Calculated properties

With LDA, we obtain for HfTi$_3$Ge$_4$ [Pmmm, orthorhombic] a V/N of 16 Å^3/atom.
With GGA-PBEsol, we obtain for Hf$_4$NiPd$_7$Al$_4$ [P$\bar{4}$3m, cubic] a V/N of 16 Å^3/atom.
With r²SCAN, we obtain for SrFe$_2$Se$_4$ [I4/m, tetragonal] ((001) plane strained biaxially by +0.8%) (remark: doubtful) a V/N of 25 Å^3/atom.
Calculations on WMo3S6Se2 [Imm2] with r2SCAN+D3(BJ) yield a V/N of 19 Å^3/atom.
With PET-OMAD-S (machine-learned potential), we obtain for CoPSe (cobalt phosphoselenide) [P2$_1$/c, monoclinic] (6 GPa) a V/N of 14 Å^3/atom.
Calculations on Be$_2$HgSSe$_2$ [Cmc2$_1$, orthorhombic] with MACE-MPA-0 (machine-learned potential) yield a V/N of 20 Å^3/atom.
Calculations on Cu$_2$Ge [Fm$\bar{3}$m, cubic] with r²SCAN yield a V/N of 15 Å^3/atom.
Calculations on TaCuGa2 [P4/mmm] with GGA-PBEsol yield a V/N of 15 Å^3/atom.
With GGA-PBEsol, we obtain for KBrF$_6$ (potassium hexafluorobromate) [R$\bar{3}$m, rhombohedral] a V/N of 16 Å^3/atom.
With MACE-MPA-0 (machine-learned potential), we obtain for Mn3Co3Ni [I4mm] (remark: not the ground state) a V/N of 11 Å^3/atom.
Calculations on Sr$_5$Se$_2$S$_2$Te [Immm, orthorhombic] with GAM yield a V/N of 32 Å^3/atom.
Calculations on Cd6S5Se [R3m] (at 0.5 GPa) with GGA-PBEsol yield a V/N of 25 Å^3/atom.